Q: What does r2SCAN+rVV10 give for orthorhombic ZnGeAsP [I2_12_12_1]?
A: The crystal density is 4.84 g cm⁻³, the formation energy ΔE_cp relative to the most competing phases is 7 meV/atom and the cohesion energy is 3.33 eV/atom.

Task: estimate the a calculation of effective masses (r2SCAN on HSE06's structure, without spin-orbit coupling) result for monoclinic Mg3WO6 [P2_1/c].
Answer: electron DOS mass 2.49 mₑ, DOS effective mass m_d* for holes 5.53 mₑ, ⟨m_h*⟩ 3.72 mₑ, smallest splitting between the lowest and next conduction bands near the conduction band minimum 0.21 eV, m*_e along the lightest axis 1.40 mₑ and maximum directional electron effective mass 2.43 mₑ

Task: estimate the Boltzmann equation in r2SCAN result for AgZn2InTe4 [I-42m].
Answer: off-diagonal share of the lattice thermal conductivity at 300 K from r2SCAN Boltzmann transport 2.00 %, max-to-min anisotropy ratio of the phonon thermal conductivity at 300 K from r²SCAN BTE calculations 1.07, minimum over directions of the lattice thermal conductivity κ_l at 300 K from r2SCAN Boltzmann transport 3.58 W/m·K, mean phonon Γ/ω at 300 K (r2SCAN BTE) 1.70 % and average lattice thermal conductivity at 300 K (r2SCAN) 3.8 W/m·K

Q: What does r2SCAN give for tetragonal Mg5FeRh6 [P4/mmm]?
A: The E_form is -0.4 eV/atom.

Task: estimate the PBEsol result for hexagonal ordered Sc1.5Al0.5N [P6_3/mmc].
Answer: E_form -1.5 eV/atom

Q: What does r2SCAN+rVV10 give for monoclinic CsAg3Se2 [C2/m]?
A: The crystal density is 6.65 g cm⁻³, the formation energy ΔE_cp relative to the most competing phases is -20 meV/atom and the cohesion energy is 3.15 eV/atom.

Q: What does r2SCAN+rVV10 give for trigonal ZrGe2O6 [P-31m]?
A: The highest principal lattice thermal conductivity (LTC) at 300 K from an r2SCAN phonon BTE calculation is 19.16 W/m·K.

Q: What does BSE on r2SCAN give for monoclinic magnesium orthovanadate [C2/m]?
A: The linear dichroism in O K-edge XAS is 2.60 Mb and the energy of the first O K-edge peak below the conduction band minimum (BSE) is 3.0 eV.